Calculated properties

formula & symmetry & system & theory & remark & result \\
\hline
trigonal Te & P3₁21, no. 152 & Mgᵢ defect & r2SCAN+rVV10 with HSE06 band edges & an unsure finite-size correction; a lower state may be missing; spin-orbit coupling matters here, and is left out; this method missed its lab check & trap level Et − Ev (2+/0) 0.58 eV; trap depth Ec − Et (2+/0) 0.03 eV \\
protolytic elimination of HF from BF₃ + HCl to form BClF₂ in the gas phase & - & - & PBE0-D3(BJ)//ωB97X-D3(BJ) & the same calculation in ωB97M-V missed its lab check on activation energies & activation enthalpy at 298 K relative to the separated reactants on the singlet surface 99.5 kJ mol⁻¹ \\
amorphous Ga-Zn oxide (Ga:Zn = 5:1) & - & O atom (neighbours Ga at 1.80 Å (which has 3 O), Ga at 1.82 Å (4 O), Zn at 2.08 Å (5 O); 3.03 Å from the defect) at an O vacancy (charge +1; the missing O was bonded to 2 Ga and 1 Zn; nearest metals Ga at 1.9 Å, Ga at 1.9 Å, Zn at 2.6 Å, Ga at 3.1 Å and Ga at 3.3 Å) & HSE06 on r2SCAN geometries & not checked against measurements; a learned potential made the glass; this form is never the stable one in HSE06 & contact hyperfine parameter for O-17 -10.8 MHz; principal ¹⁷O hyperfine coupling constant of smallest magnitude 1.5 MHz; principal ¹⁷O hyperfine coupling constant of intermediate magnitude 2.0 MHz; ¹⁷O hyperfine principal value (largest in magnitude) -35.8 MHz \\
surface reaction Al(CH₃)₃* + TiF₄* → Al(CH₃)₃F* + TiF₃* on the Al-terminated γ-TiAl(110) surface & - & - & optB88-vdW//rev-vdW-DF2 & this method puts whole depositions too far uphill & ΔrE for separately adsorbed species 0.61 eV \\
amorphous Al2O3 with 7.2 OH per nm² & - & reaction Hacac → acac* + H* (by O-H scission; Hacac = acetylacetone (enol)), 1.11 nm² cell, gas at 10 Pa & transition-state theory on optB88-vdW//r2SCAN+rVV10 & r2SCAN+rVV10 missed its lab check on sticking probabilities; a lower path may exist; one patch of a glass that a learned potential made; the product can fall back, so it assumes a further step that takes 1 s; the slab has a lower form; with estimated vibrations & log10 of the net rate per site in s⁻¹ at 150 °C, ignoring competing reactions -3.1; log10 of the net rate per site in s⁻¹ at 250 °C, ignoring competing reactions -3.5; log10 of the net rate per site in s⁻¹ at 350 °C, ignoring competing reactions -5.3; log10 of the net rate per site in s⁻¹ at 450 °C, ignoring competing reactions -6.6 \\
amorphous Si3N4 with 4.3 NH2 and 4.3 NH per nm² & - & reaction N-H* + Ti(NMe2)4 → N-Ti(NMe2)3* + HNMe2 (Ti(NMe2)4 = tetrakis(dimethylamido)titanium) at a full inhibitor layer of acetylacetone (enol) (bound by Hacac + NH2* → C5H7O2* + NH3; 3.4 per nm²), less one molecule per cell,, 1.16 nm² cell & ωB97M-V//r2SCAN+rVV10 & not checked against measurements; its edge-sharing tetrahedra may be unusually reactive; one patch of a glass that a learned potential made; the slab has a lower form & reaction energy from the separated reactants to the adsorbed products 1.28 eV; ΔE_rxn (separated reactants → separated products) 0.31 eV \\
monoclinic ZrO₂(1̄11) with a bridging hydroxyl coverage of 4.5 OH/nm² & - & reaction O-H* + SiH2(NEt2)2 → O-SiH2(NEt2)* + HNEt2 (first ligand exchange), 1.33 nm² simulation cell & transition-state theory on r2SCAN+rVV10 & this method missed its lab check on barriers; a higher saddle may lie on the way; the products lie above the transition state & log10(k/s⁻¹) from the adsorbed state at 100 °C 8.8; log10(k/s⁻¹) from the adsorbed state at 200 °C 9.7; log10(k/s⁻¹) from the adsorbed state at 300 °C 10.2; log10(k/s⁻¹) from the adsorbed state at 400 °C 10.6 \\
cubic ZnTe & F4̄3m, no. 216 & Ag substituting for Zn at an intrinsic stacking fault (ISF) on (111), defect charge of -1 & r²SCAN & - & net atomic charge of Ag from Bader analysis, site nearest the fault plane 0.12 e; shortest interatomic distance from Ag at the site adjacent to the fault plane (closest site) 2.742 Å; net atomic charge of Ag from Bader analysis, far from the fault 0.12 e; nearest-neighbor distance of Ag far from the fault 2.741 Å \\
tetragonal Ti₂CN & I4₁/amd, no. 141 & Ag_Ti defect, ordered alloy & PBEsol on r2SCAN geometries & not checked against measurements & Ag impurity formation energy, referenced to bulk Ag and bulk Ti 7.40 eV \\
gaseous Fe(CO)4(PH3)⁻ & - & doublet, in loosely held pieces, anion of: tetracarbonyl(phosphine)iron & ωB97X-D3(BJ) & - & zero-point energy 1.576 eV \\
gas-phase dissociative electron attachment e⁻ + TaCl3(NEtMe) → TaCl3⁻ + NEtMe & - & - & ωB97M-V//ωB97X-D3(BJ) & not checked against measurements; a ground state's spin is unsure & 0 K thermochemical threshold energy 2.46 eV \\
amorphous form of InGaZnO₄ & - & O atom (bonded to 1 In and 2 Ga; 3.35 Å from the defect) at interstitial H (charge -1; as a hydroxyl; nearest metals Zn at 2.3 Å, Ga at 2.3 Å, Ga at 2.5 Å, Ga at 2.6 Å and Zn at 2.9 Å) & r²SCAN & such values missed their lab check; a learned potential made the glass; it may ionize in a larger cell; metals trap two of the electrons, and in HSE06 such forms are almost never as stable as charge +1 & C_Q (e²qQ/h) of ¹⁷O 6.15 MHz; electric field gradient asymmetry parameter 0.21 \\
fragmentation of the cyclic adsorbate C(CH₂CH₃)(SiCl₃)CHCHCHCH into ethyl-Cp and SiCl₃ adspecies on the silicon-terminated (111) facet of NiSi₂ & - & - & rev-vdW-DF2 & - & C-Si bond length in the transition state (breaking bond) 3.15 Å; transition-state imaginary-mode wavenumber with immobile slab atoms, sign dropped 36 cm^-1; q_ads(TS), net Bader charge -0.69 e; zero-point vibrational energy correction to the forward reaction barrier -0.08 eV \\
polar Pca2₁ HfO₂ with cation-site fractions of 12.5% Lu and 12.5% Ta & - & σ = 0, Hf₂₄Lu₄Ta₄O₆₄ SQS (one configuration), homogeneous P reversal through Pbcm, O anions traversing the metal planes & r2SCAN+rVV10 & not checked against measurements & ferroelectric switching barrier 157.4 meV per formula unit; ΔE(reversed − initial), same dopant site occupancy 0.0 meV per formula unit; spontaneous polarization Ps (half the switched charge along c) 67.8 μC/cm2 \\
two-atom system of uncharged Cu and Ge in free space & - & interaction energy as a fraction of the bare internuclear repulsion, lowest state identified & scalar-relativistic r2SCAN & not checked against measurements & Coulomb screening function at an internuclear distance of 0.25 Å 0.179; Coulomb screening function at an internuclear distance of 0.3 Å 0.140; Coulomb screening function at an internuclear distance of 0.35 Å 0.110; Coulomb screening function at an internuclear distance of 0.4 Å 0.0848; Coulomb screening function at an internuclear distance of 0.45 Å 0.0668; Coulomb screening function at an internuclear distance of 0.5 Å 0.0539 \\
gaseous MoEtCl3⁻ & - & quartet, anion of: trichloro(ethyl)molybdenum & ωB97M-V//ωB97X-D3(BJ) & the doublet is spin-contaminated, so the true gap may differ much & electronic energy of the S = 1/2 state relative to the S = 3/2 state 0.53 eV \\
aqueous [Zn(C₂H₃O₂)(H₂O)₅]⁺ ion & - & octahedral, singlet, ligand bound by 1 carboxyl O; ligand, in any protonation state: acetate & B3LYP-D4/C-PCM with 12 explicit outer waters & - & mean Zn–O_carboxyl distance 2.133 Å; average zinc–water bond length 2.145 Å; number of hydrogen bonds accepted from the solute by outer-shell water molecules 9; number of H-bonds accepted by the solute from the outer waters 7 \\
Mg-Hf co-doped wurtzite Al₀.₆₇Sc₀.₃₃N with 4.17% Mg and 4.17% Hf on the cation sites & - & fully relaxed, single Al₂₈Sc₁₆Hf₂Mg₂N₄₈ SQS & HSE & the same calculation in r2SCAN+rVV10 missed its lab check & high-frequency dielectric constant perpendicular to the c axis 4.83; ε∞,∥ 5.08 \\
CO/Ir(111) & - & periodic surface cell of 1.03 square nanometres & optB88-vdW//rev-vdW-DF2 & at best metastable in rev-vdW-DF2; a forced packing, past saturation & average adsorption energy per adsorbate at a coverage of 18.4 nm⁻² (negative if bound) -0.49 eV \\
diamond cubic Si & Fd-3m & interstitial C next to interstitial O, charge +1, spin 1/2, about Cs symmetry, nucleus: Si with 4 Si at 2.32 to 2.36 Å, 3.42 Å from the atom with the most spin, mean of 2 alike & HSE & sensitive to the k-mesh; rough, as it's sensitive to the k-mesh; the isotropic part lacks core polarization & ²⁹Si principal hyperfine coupling constant (smallest in magnitude) -20.6 MHz; ²⁹Si hyperfine parameter A2 (principal values ordered by magnitude) -21.1 MHz; largest-magnitude principal component of A(²⁹Si) -36.9 MHz \\
m-HfO₂ & - & Mo_Hf defect, charge -2, spin 1, about C1 symmetry, nucleus: Mo with 6 O at 2.06 to 2.36 Å, part of the defect and with the most spin & PBEsol on HSE06 geometries & not checked against measurements; this charge is never the stable one; the sign means little, as η is near 1 & ⁹⁵Mo quadrupolar coupling constant CQ 3.69 MHz \\
Cl/V_C-graphene (one Cl atom, single vacancy, free-standing sheet) & - & - & HSE06-D3(BJ) on r2SCAN+rVV10 geometries & r2SCAN+rVV10 missed the one such barrier measured; partly strain, at r2SCAN+rVV10's lattice constant & transition-state energy ETS for penetration (isolated-atom reference) 0.96 eV; energy relative to ½ Cl2 (at the transition state for passing through) 2.28 eV \\
amorphous In-Ga oxide (In:Ga = 2:1) & - & O atom (bonded to 2 In and 1 Ga; 3.82 Å from the defect) at interstitial H (charge -1; as a hydroxyl; nearest metals Ga at 2.4 Å, In at 2.6 Å, In at 2.6 Å, Ga at 2.8 Å and In at 2.9 Å) & r²SCAN & not checked against measurements; a learned potential made the glass; metals trap two of the electrons, and in HSE06 such forms are almost never as stable as charge +1; without the cell's charged background, about 0.2 eV higher per unit of positive charge; with the core hole its sign may differ & initial-state ΔBE(O 1s) vs. the O mean in the defect-free film 0.06 eV; initial-state oxygen 1s core-electron binding energy minus that of the same atom without the defect 0.12 eV \\
Ti adatom on free-standing graphene with a 21.8° tilt grain boundary of pentagon-heptagon pairs & - & - & rev-vdW-DF2 on r2SCAN+rVV10 geometries & the same calculation in r2SCAN+rVV10 missed its lab check & binding energy at the most stable site, relative to the free atom (positive = bound) 2.75 eV; relative energy of the permeation transition state (reference: isolated atom) 1.37 eV; ΔE_min (ref. adatom on pristine sheet) -0.99 eV; saddle-point energy for permeation through the sheet, relative to an adatom on the pristine sheet 3.14 eV \\